Computed values

According to EAM (force field), Fe4Pt3Pd (Cmmm) (+1% biaxial strain in the (010) plane) has a strain energy per atom of 2.323 meV/atom and an avg. in-plane stress (+ = tension) of 2.885 GPa.
At the SevenNet-0 (machine-learned potential) level, Ba3ZrSn2O9 (P4/mmm) (+2.4% biaxial strain in the (001) plane, other dimensions held) shows a strain energy per atom of 16.95 meV/atom and an avg. in-plane stress (+ = tension) of 7.133 GPa.
At the PET-OMAD-S (machine-learned potential) level, TaNbN2 (#174) (uniaxial ε_[0001] = +3%, ε⊥ = 0) shows a strain energy per atom of 17.59 meV/atom and a uniaxial tensile stress (negative in compression) of 16.21 GPa.
According to PET-OMat-S (machine-learned potential), Mg2SnGeO6 (R3) (+4.5% shear strain between [1-100] and [0001]) has a strain energy per atom of 4.517 meV/atom and a τ_shear of 2.901 GPa.
At the PBEsol level, SnGe3 (#187) (+1% (0001) biaxial strain) shows a strain energy per atom of 1.819 meV/atom and an avg. in-plane stress (+ = tension) of 1.258 GPa.
At the PET-MAD-S 1.6 (machine-learned potential) level, alpha-NaCoO2 (-4.5% [0001] uniaxial strain) shows a strain energy per atom of 13.19 meV/atom and a uniaxial tensile stress (negative in compression) of -10.19 GPa.
According to PET-OMat-S (machine-learned potential), TiVCo2Si2 (#26) (+1.2% [001] uniaxial strain) has a strain energy per atom of 1.058 meV/atom and a uniaxial tensile stress (negative in compression) of 2.346 GPa.
According to PET-MAD-S 1.6 (machine-learned potential), InP (+1.2% (110) biaxial strain) has a strain energy per atom of 2.831 meV/atom and an avg. in-plane stress (+ = tension) of 1.459 GPa.